compound, symmetry, case, functional, remark, result
monoclinic Sc2SiGe, "Pm, monoclinic", -, WC, -, DOS within ~0.4 eV of EF 0.532 states/eV per atom
hexagonal HfScB4, "P6/mmm, hexagonal", 2 + 2 superlattice, DFT-PBEsol, -, DOS within ~0.4 eV of EF 0.202 states/eV per atom
orthorhombic InSb, "Cmcm, orthorhombic", +2.4% biaxial strain in the (010) plane, DFT (LDA), -, DOS within ~0.4 eV of EF 0.444 states/eV per atom
monoclinic ZrTiGeSi3, "C2, monoclinic", -, rev-vdW-DF2, -, DOS within ~0.4 eV of EF 0.371 states/eV per atom
Zr6Mn2FeRh3, Cmmm, -, DFT-PBEsol, doubtful: it relaxed to a cell whose proportions differ from the given one's by over 8%, DOS within ~0.4 eV of EF 0.675 states/eV per atom; highest zone-center phonon frequency of the computed cell 260.8 cm^-1; mixing enthalpy with respect to P4/mmm Zr2MnRh and P4/mmm Zr2FeRh 4.169 meV atom⁻¹
orthorhombic SrCuAl3, "Fmm2, orthorhombic", -, DFT-HSE06, -, DOS within ~0.4 eV of EF 0.320 states/eV per atom; highest zone-center phonon frequency of the computed cell 315.6 cm^-1
hexagonal LaAg3Al2, "P6/mmm, hexagonal", -, r2SCAN-L, -, DOS within ~0.4 eV of EF 0.577 states/eV per atom
tetragonal TaVC2, "P4/mmm, tetragonal", -, DFT-r2SCAN, -, DOS within ~0.4 eV of EF 0.492 states/eV per atom; highest zone-center phonon frequency of the computed cell 691.8 cm^-1; mixing enthalpy with respect to Fm-3m TaC and Fm-3m VC 46.49 meV atom⁻¹
tetragonal VRhZn, "P4/nmm, tetragonal", -, WC, -, DOS within ~0.4 eV of EF 0.696 states/eV per atom
orthorhombic LaAg2Si2, "Fmmm, orthorhombic", -, mBEEF, -, DOS within ~0.4 eV of EF 0.256 states/eV per atom
triclinic HfSnS2Se2, "P-1, triclinic", -, DFT-r2SCAN, -, DOS within ~0.4 eV of EF 0.135 states/eV per atom
ScPtNiZn, F222, -, DFT-r2SCAN, -, DOS within ~0.4 eV of EF 0.400 states/eV per atom
monoclinic La2YRu3Si6, "C2/m, monoclinic", -, DFT-PBEsol, -, DOS within ~0.4 eV of EF 0.600 states/eV per atom; polycrystalline shear modulus in the Voigt-Reuss-Hill approximation 40.75 GPa; Young's modulus E in the Hill approximation 110.8 GPa; highest zone-center phonon frequency of the computed cell 369.9 cm^-1; polycrystalline Poisson's ratio ν (Hill average) 0.359; longitudinal wave speed cL in a polycrystal 5.420 km s⁻¹
Hf2MoPd, Cmmm, -, DFT (LDA), -, DOS within ~0.4 eV of EF 0.691 states/eV per atom
monoclinic Ag2TiInO4, "C2/m, monoclinic", -, PBEsol+SOC, not the ground state, DOS within ~0.4 eV of EF 0.406 states/eV per atom; max. atomic spin moment ms 0.471 Bohr magnetons; largest magnitude of the atomic orbital moment μL 0.023 Bohr magnetons
tetragonal HfZr3V4Ge4, "I4mm, tetragonal", -, rev-vdW-DF2, -, DOS within ~0.4 eV of EF 0.506 states/eV per atom